Computed values

ordered In₀.₇₅Al₀.₂₅Se (P3m1, #156) / DFT-HSE06 / theoretical bandgap 1.6 eV
AgInGeTe4 (I-4) / DFT-HSE06 / theoretical smallest direct band-gap energy Eg,dir 1.61 eV / theoretical band gap with SOC 1.31 eV
Pd1 Pt1 Sn2 Zr2 (P-4m2, #115) / DFT-r2SCAN / magnetic moment per atom 0.0 μB per atom
Mo3 Se2 Te2 Zn1 (P1, #1) / r²SCANh (remark: with spin-orbit coupling) / formation energy ΔEcp relative to the most competing phases 51 meV atom⁻¹
arsenopyrite-type RuAsS (001) surface / DFT-r2SCAN / γ_surf 1.2 J/m^2
ordered ZnI₀.₅Br₂.₅ (C2, #5) / r²SCANh / magnetic moment per atom 0.0 μB per atom
LaGdO3 (Pna21) / DFT-r2SCAN / ΔHf -3.7 eV per atom
potassium nonachloroditungstate(III) (K₃W₂Cl₉) (P6₃/m, #176) / r²SCAN+U+rVV10 / magnetic moment per atom 0.0 μB per atom
B4 Ge1 O14 Si1 Sr4 (P1, #1) / DFT-r2SCAN (remark: without LO-TO splitting) / top zone-centre optical mode 1409 1/cm
B6 Co23 (Fm-3m, #225) / DFT-r2SCAN / ΔHf -0.1 eV per atom
Ca1 Ge1 N2 (100) surface (Pna2₁, #33) / DFT-r2SCAN / γ_surf 1.1 J/m^2
As1 C12 Ca2 (P-3m1, #164) / DFT-r2SCAN / calculated density 2.77 g cm⁻³ / formation energy ΔEcp relative to the most competing phases -22 meV atom⁻¹ / energy of cohesion 6.84 eV per atom / D(EF) 0.15 per eV per atom